Calculated properties

Within HISS, Mo3TaTi2 [Cmmm] is found to have a calculated band gap of 0.00 eV. Ba2CaCuSr [P4/mmm] (at the lattice parameters of Ba2SrCaAg) was studied in vdW-DF-cx, where its calculated band gap equals 0.00 eV. Ruddlesden-Popper Ba2O4Sn [I4/mmm] (-0.5% [001] uniaxial strain) was studied in GW (G0W0@HSE06), where its calculated band gap equals 5.12 eV. Ga2MgO6Zn2 [R3m] was studied in HISS, where its calculated band gap equals 4.25 eV. Within DFT (PBEsol), ZnSe [P42/mnm] is found to have a calculated band gap of 1.38 eV. When ZnSe (F-43m) is measured, the band gap is 2.69 eV. AlHgIS [P3m1] was studied in HSE06 hybrid DFT, where its calculated band gap equals 1.51 eV. Al5Ti2 [C2/m] was studied in PBEsol+DMFT, where its calculated band gap equals 0.00 eV. AgHgMg2Zn2 [C2/m] (biaxial ε∥ = +2.25%, (001) plane) was studied in HISS, where its calculated band gap equals 0.00 eV.